Task: estimate the HSE06 + spin-orbit coupling result for mobile electrons in In2SrSe2S2 [Cccm].
Answer: peak thermoelectric power factor per relaxation time at 300 K 10 ×10¹⁰ W/(m K² s), peak thermoelectric power factor per relaxation time at 600 K 26 ×10¹⁰ W/(m K² s) and peak thermoelectric power factor per relaxation time at 900 K 40 ×10¹⁰ W/(m K² s)

Task: estimate the HSE06 + spin-orbit coupling result for holes in Sr6Te3SeS2 [C2/m].
Answer: S (300 K, doping 1e+18 cm⁻³) 402 uV/K, S (300 K, doping 1e+19 cm⁻³) 213 uV/K, S (300 K, doping 1e+20 cm⁻³) 77 uV/K and S (300 K, doping 1e+21 cm⁻³) 33 uV/K